Simulation summary

HfZrO$_4$ (No. 7), germanium on the hafnium site, M$_{tot}$ = 1 μ_B at q = +1, M$_{tot}$ = 0 μ_B at q = 0 by DD-r²SCAN (remark: from an extrapolated curve; such values missed their lab check) => Franck–Condon relaxation energy in charge state +1 after a vertical transition from charge state 0 1.32 eV, Huang–Rhys factor for lattice relaxation after the charge-state change 0 → +1, evaluated in charge state +1 41
m-ZrO$_2$, selenium on the oxygen site, at the O site with 4 Zr neighbors (average distance 2.21 Å), spin moment 0 μB in the +4 charge state and 1 μB in the +3 charge state, with the +3 charge state in a metastable structure by HSE06 hybrid DFT (remark: it has rearranged away from the named sites; one charge is never the lowest (negative U); such values missed their lab check) => Franck–Condon relaxation energy in charge state +4 after a vertical transition from charge state +3 2.14 eV, Huang–Rhys factor for lattice relaxation after the charge-state change +3 → +4, evaluated in charge state +4 48, ħω_eff, charge state q = +4, along the +4/+3 configuration coordinate 42 meV, Franck–Condon relaxation energy in charge state +3 after a vertical transition from charge state +4 1.82 eV, Huang–Rhys factor for lattice relaxation after the charge-state change +4 → +3, evaluated in charge state +3 59, ħω_eff, charge state q = +3, along the +4/+3 configuration coordinate 28 meV
cubic AlAs, aluminum antisite on the arsenic site, M$_{tot}$ = 2 μ_B at q = 0, M$_{tot}$ = 1 μ_B at q = -1 by HSE06 hybrid DFT (remark: such values missed their lab check) => Franck–Condon relaxation energy in charge state 0 after a vertical transition from charge state -1 0.31 eV, Huang–Rhys factor for lattice relaxation after the charge-state change -1 → 0, evaluated in charge state 0 17, ħω_eff, charge state q = 0, along the 0/-1 configuration coordinate 17 meV, Franck–Condon relaxation energy in charge state -1 after a vertical transition from charge state 0 0.29 eV, Huang–Rhys factor for lattice relaxation after the charge-state change 0 → -1, evaluated in charge state -1 16, ħω_eff, charge state q = -1, along the 0/-1 configuration coordinate 17 meV
beta-Ga2O3 (C2/m), N on O's site next to a vacancy of Ga, on the Ga site with 4 O neighbours at a mean 1.84 Å and the O site with 3 Ga neighbours at a mean 1.87 Å, net spin 1 μB at charge -1 and 0 μB at charge -2, in a metastable form at charge -1 by HISS (remark: one charge is never the lowest (negative U); such values missed their lab check) => Franck–Condon relaxation energy in charge state -1 after a vertical transition from charge state -2 1.75 eV, Huang–Rhys factor for lattice relaxation after the charge-state change -2 → -1, evaluated in charge state -1 52, ħω_eff, charge state q = -1, along the -1/-2 configuration coordinate 30 meV, Franck–Condon relaxation energy in charge state -2 after a vertical transition from charge state -1 1.90 eV, Huang–Rhys factor for lattice relaxation after the charge-state change -1 → -2, evaluated in charge state -2 49, ħω_eff, charge state q = -2, along the -1/-2 configuration coordinate 36 meV